Compound & Symmetry & System & Method & Result \\
\hline
ScTaSn2 intermetallic & Pmn2_1 & - & PET-OMat-S (machine-learned potential) & G_VRH 27.85 GPa; polycrystalline Young's modulus (Hill) 76.18 GPa; Poisson's ratio (Voigt–Reuss–Hill average) 0.368; longitudinal wave speed c_L in a polycrystal 3.906 km/s; polycrystalline shear wave velocity 1.787 km/s; θ_D from the mean sound velocity 213.8 K \\
Ru3MnO8 (ruthenium manganese oxide) & C2/m & - & PET-OMat-S (machine-learned potential) & G_VRH 90.81 GPa; polycrystalline Young's modulus (Hill) 235.4 GPa \\
Ga3PAs2 & I-4m2 & - & GW (G₀W₀@PBE) & calculated lowest direct bandgap 1.366 eV \\
MoWB2 (molybdenum tungsten boride) & I4_1md & in the unit cell of MoCrB2 & PBE & calculated energy gap 0.00 eV \\